PET-MAD-S 1.6 (machine-learned potential) run on Zr₂GaP [R3̄m, #166] finished: formation energy per atom = -1.03 eV atom⁻¹
r2SCAN run on Sc₃GaO [Pm3̄m, #221] finished: formation energy per atom = -1.66 eV atom⁻¹
r2SCAN run on MgHg4S4Se [R3m] finished: formation energy per atom = -0.48 eV atom⁻¹
HSE06 run on Ag₂ZnGeS₂Se₂ [Fmm2, #42] finished: formation energy per atom = -0.43 eV atom⁻¹
r2SCAN+SOC run on CsScCdF₆ [P312, #149] finished: formation energy per atom = -3.40 eV atom⁻¹
PBEsol run on Zn₃Hg₃Se₅Te [P3m1, #156] finished: formation energy per atom = -0.37 eV atom⁻¹
MACE-MPA-0 (machine-learned potential) run on TaNbMn [Ima2, #46] finished: formation energy per atom = -0.05 eV atom⁻¹
TM run on In2Al3N5 [I-4m2] finished: formation energy per atom = -0.79 eV atom⁻¹
PBEsol run on La2Co4SbAs3 [Amm2] finished: formation energy per atom = -0.72 eV atom⁻¹
HSE06 run on LiIrGa2 [Fm-3m] (remark: doubtful: it includes the strain energy of another functional's geometry) finished: formation energy per atom = -0.59 eV atom⁻¹
rev-vdW-DF2 run on Ca6ZrSe2S6 [Fm-3m] finished: formation energy per atom = -2.14 eV atom⁻¹
TPSS run on Al₂Ga₂NAs₃ [Pmm2, #25] (remark: doubtful: it includes the strain energy of another functional's geometry) finished: formation energy per atom = -0.34 eV atom⁻¹
MACE-MPA-0 (machine-learned potential) run on Y₂NO [R3̄m, #166] finished: formation energy per atom = -2.45 eV atom⁻¹
PBEsol+D3(BJ) run on InGa₃P₃As [Cm, #8] (remark: doubtful: it includes the strain energy of another functional's geometry) finished: formation energy per atom = -0.27 eV atom⁻¹
r2SCAN+rVV10 run on Ag3VSSe3 [R3m] finished: formation energy per atom = -0.37 eV atom⁻¹
BEEF-vdW run on CdHgSe2 [Cm] finished: formation energy per atom = -0.35 eV atom⁻¹
r2SCAN+rVV10 run on Pb6CdS7 [I4/mmm] finished: formation energy per atom = -0.73 eV atom⁻¹
PBEsol run on MgLi₂SnTe₄ [I4̄, #82] finished: formation energy per atom = -0.62 eV atom⁻¹
PBEsol+D3 run on Sr₂AuP [Fm3̄m, #225] finished: formation energy per atom = -0.94 eV atom⁻¹
rSCAN run on Zr2NiSi2 [P4/mbm] finished: formation energy per atom = -0.84 eV atom⁻¹
HSE06 run on ZnSnO₃ [Amm2, #38] finished: formation energy per atom = -1.35 eV atom⁻¹
PBEsol run on InAl₂As₂Sb [Cm, #8] finished: formation energy per atom = -0.22 eV atom⁻¹
HSE06 run on Hf₂In₂N [R3̄m, #166] finished: formation energy per atom = -0.84 eV atom⁻¹
HSE06 run on Mg₃Sc₄Ta [P4/mmm, #123] (remark: doubtful: it includes the strain energy of another functional's geometry) finished: formation energy per atom = 0.01 eV atom⁻¹